First-principles data

With ωB97X-D3(BJ), we obtain for IrF₆ + CH₃SH → Ir(CH₃S)F₅ + HF (gas-phase protonolysis) (remark: spin-contaminated; a ground state's spin is unsure) a distance between the newly bonded Ir and S atoms in the first product of 2.30 angstrom, a MBO of the newly formed Ir–S bond in product 1 of 0.83 and a Hirshfeld charge of Ir in the first product of 0.62 e.

Calculations on cubic SrTiO3 (Pm-3m) with W on 12.5% of the Ti sites (2.1×10²¹ cm⁻³) (periodic array of neutral dopants, at the undoped r2SCAN lattice, no spin-orbit coupling) with r2SCAN (remark: the same calculation in HSE06 missed its lab check) yield a theoretical shift in band-gap energy when the undoped host is given as many electrons, balanced by a uniform positive background charge of 0.352 eV, a m*e,opt of the undoped host at matched carrier density with jellium compensation of 0.859 m_0 and an unscreened plasma energy ħω_p of the undoped host at the same electron density in jellium of 2.59 eV.

Calculations on the gas-phase oxidative addition of N₂H₄ to NiCl₂ to form Ni(NH₂)₂Cl₂ with ωB97M-V//ωB97X-D3(BJ) (ωB97X-V for some structures) (remark: this method missed its lab check on activation energies; spin-contaminated; part of the path wasn't followed, so the barrier may be higher) yield an enthalpy of the singlet transition state relative to the separated reactants at 298 K of 148.8 kJ/mol.

With r2SCAN, we obtain for V migration by the vacancy mechanism in Ni2Al3 [P-3m1] (on Ni's site, paired with a vacancy of Ni) (remark: not checked against measurements) an Eb(solute–vacancy), with Eb > 0 for attraction of 0.80 eV.

With r2SCAN+rVV10, we obtain for the reaction La-O + H2 → La-H + H-O of one molecule with one La-O bond in a-La₂O₃ (at one 2.39 Å bond picked for a low transition state and for a low product, with the attacked La bonded to 6 O, and the leaving O to 3 La at angles of 105° and 106° to the bond) (remark: a learned potential made the glass) a zero-point vibrational energy correction for the pre-reactive complex with respect to the separated molecule and glass of 0.15 eV.

With HISS, we obtain for an O vacancy in amorphous In-Ga-Sn oxide (In:Ga:Sn = 1:1:1) (remark: a learned potential made the glass; not checked against measurements) a σ(Em,min) over sites, single vacancy hop, q = +2 of 0.42 eV.

Calculations on Se-doped cubic BN (F-43m) with 3.12% of the N sites substituted (2.7×10²¹ cm⁻³) (periodic array of neutral dopants, at the undoped r2SCAN lattice, no spin-orbit coupling) with r2SCAN (remark: the same calculation in HSE06 missed its lab check; the Fermi level is uncertain) yield a Fermi level position with respect to the valence band edge (EF − Ev) of 5.261 eV.

Calculations on a shorted capacitor of wurtzite Al0.67Sc0.33N (0001) between Mo(110) electrodes (8 cation planes thick, ordered alloy with zigzag chains of the rarer cation, bcc Mo strained to fit the film, single domain, with In in place of all the outermost cations at its top interface, polarized toward the top interface) with RPBE on r2SCAN+rVV10 geometries (remark: the same calculation in HSE06 missed its lab check; an interface reacted) yield a φBn at the interface where P points from the electrode into the film of 0.75 eV, a Schottky barrier for electrons ΦBn (P toward the contact) of 0.95 eV, a Schottky barrier for holes ΦBp (P away from the contact) of 2.15 eV and a hole barrier height for polarization directed toward the interface of 1.95 eV.

Calculations on diffusion of the pair of substitutional S and a vacancy on Sc sites in bulk Al3Sc with RPBE (remark: the same calculation in r2SCAN missed its lab check; a path might leave an antisite behind) yield an Em of 2.70 eV.

Calculations on the reaction AlH(CH3)2* → Al(CH3)2* + H* on Al-terminated θ-CuAl2(001) precovered with 2.2 hfac per nm² (1.83 nm² cell, hfac: hexafluoroacetylacetonate) with r2SCAN+rVV10//rev-vdW-DF2 (remark: the same calculation in rev-vdW-DF2 missed its lab check on clean surfaces' barriers; the layer has a lower arrangement that the search missed; counts from the reactant's rearranged layer; the search may have missed a lower arrangement of the layer; the clean surface's cell may differ in width) yield a transition-state energy relative to that on the clean surface, both referenced to the gas phase of -0.07 eV.

Calculations on the reaction AlH(hfac)* → Al(hfac)* + H* on Al/Cu-terminated η2-CuAl(001) (axes b < c < a) (hfac: hexafluoroacetylacetonate) with RPBE//rev-vdW-DF2 yield an energy barrier for the surface reaction from the adsorbed initial state of 1.15 eV.

Calculations on initially bare Ru(10-10), after adsorbing 13.1 H per nm² (0.92 nm² cell) with r2SCAN+rVV10 (remark: r2SCAN+rVV10's magnetism here may be an artefact; this method missed its lab check on level shifts) yield a work function of 5.47 eV and a work function change relative to the unmodified surface of 0.61 eV.

Calculations on an N atom (in C2H6NSb; bonded to 2 C and Sb) of the adsorbed product of the step O-H* + O-Sb(NMe2)2* → (O)2Sb(NMe2)* + HNMe2 (earlier: Sb(NMe2)3 binds at O-H and loses NMe2 as HNMe2) on amorphous SiO₂ surface at a coverage of 4.1 OH per nm² (coverage 0.69 per nm²) with r2SCAN+rVV10 (remark: one small patch, and a learned potential made the glass; the surface is metastable, as it has a lower form; the product may have lower forms) yield a d_N-C of 1.45 angstrom, a d_N-Sb of 1.98 angstrom and a z − z(top heavy atom of the adsorbate-free surface) of 2.1 angstrom.

Calculations on a substitutional fluorine impurity (F_O) in an amorphous oxide of In and Ga in the atomic ratio 1:2 (at an O site originally bonded to Ga at 1.83 Å, In at 2.06 Å, In at 2.15 Å, Fermi level at the conduction band minimum, against ½F2 and ½O2) with HSE06 (remark: a learned potential made the glass; not checked against measurements; one site in one model; it settled at another place or with other bonds; includes a lasting rearrangement of the glass) yield a ΔEf (charge +1) of -0.48 eV.

Calculations on a primary knock-on hafnium atom in hafnium oxide (monoclinic baddeleyite structure, axes a < b < c, β = 99°, bonded to 7 O, 192-atom cell at 0 K, kicked about 3° off the line of one of its bonds, away from that neighbour, 16° from pointing at a bonded neighbour, 68° from the c axis, on a line that passes 0.6 Å from the O atom 2.1 Å ahead, one trajectory after a recoil of 61.6 eV) with r2SCAN molecular dynamics yield a kinetic energy of the primary knock-on atom at 1041.82 fs of 0.17 eV and a kinetic energy of the primary knock-on atom at 1563.05 fs of 0.23 eV.

Calculations on Si on Zr's site next to interstitial H in monoclinic ZrO2 [P21/c] (charge 0, spin 1/2, about C1 symmetry, nucleus: O with 1 Si at 1.63 Å and 2 Zr at 2.13 to 2.24 Å, 1.63 Å from the atom with the most spin) with r2SCAN on HSE06 geometries (remark: this charge is never the stable one) yield a ¹⁷O quadrupolar coupling constant CQ of -2.95 MHz and a local spin population from Voronoi analysis of 0.049 electrons.

With DD-RSH-CAM, we obtain for Ce on Zr's site in ZrSiO4 [I41/amd] (remark: not checked against measurements) a 300 K emission peak width (FWHM) for capture of a VBM hole by the -1 charge state of 0.77 eV.

With harmonic transition-state theory on RPBE//rev-vdW-DF2, we obtain for the surface step HCOOH* → HCO* + OH* on Mo (110) precovered by 2.3 (Cp) per nm² (1.75 nm² cell) (remark: any barrier to entering the layer is left out) a common logarithm of the reaction probability per surface collision from the gas phase at 300 °C, layer blocking not included of -3.0.

Calculations on the second intermediate in the aqueous cleavage of the Ti-O bond of TiF3-OSi(OH)3 (a cluster model of a silicate of Ti) by HCl (3 further explicit waters, etchant at 1 mol/L, its parts already together, a path on which the metal first binds the new group; at this point: with the bond whole and a new group other than water on the metal) with ωB97M-V/SMD//B3LYP-D4 yield a Wiberg index of the scissile Ti–O bond to the leaving group of 0.33, an intrinsic atomic orbital (IAO) charge on the Ti center of 1.52 e, an IAO charge q(O) of the leaving atom of -0.86 e and a Ti-Cl WBO (newly formed bond) of 0.86.

Calculations on O_i near the a-HfO₂/a-InGa₃Zn₂O₈ interface (0.7 Å into the amorphous HfO2 from interface 1, bonded to 2 O at charge +2, bonded to 2 Hf + 2 Zn at charge -2) with HSE06 (remark: one site in one model; includes a wider rearrangement of the stack; not converged with the cell's size; this method missed its lab check) yield an ε(0/-2) − E_VBM, a-HfO₂ of 1.41 eV and an E_CBM(a-HfO₂) − ε(0/-2) of 4.14 eV.

With LAK on r2SCAN geometries, we obtain for a Ga atom (bonded to 4 O; 3.43 Å from the defect) at interstitial H (charge -1; as H on metal; nearest metals Zn at 1.6 Å, Ga at 2.9 Å, Zn at 3.0 Å, Zn at 3.2 Å and Ga at 3.4 Å) in amorphous Ga-Zn oxide (Ga:Zn = 1:2) (remark: such values missed their lab check; a learned potential made the glass; usually not the lowest form at this charge) a C_Q(⁷¹Ga) of 12.9 MHz.

With optB86b-vdW on r2SCAN geometries, we obtain for Cr on Ti's site in TiTaN2 [I41/amd] (an ordered alloy) (remark: not checked against measurements) a defect formation energy of dissolved Cr, chemical potentials fixed by bulk Cr and bulk Ti of 2.96 eV.

With HSE06 on r2SCAN geometries, we obtain for an additional strontium atom in the amorphous Ta₂O₅ matrix (Fermi level at mid-gap) (remark: not checked against measurements; a learned potential made the glass) a stable charge state q of 2 e.

With r2SCAN, we obtain for C_Si–Al_Si in beta-silicon nitride [P6₃/m] (net spin 1 μB at charge 0 and 0 μB at charge -1, in a metastable form at charge 0) (remark: from an extrapolated curve; such barriers missed their lab check, and real ones can be far lower) a classical h⁺ capture barrier (CCD curve crossing, q_initial = -1) of 0.03 eV and a nonradiative hole capture barrier in the Marcus approximation, charge state -1 before capture of 0.04 eV.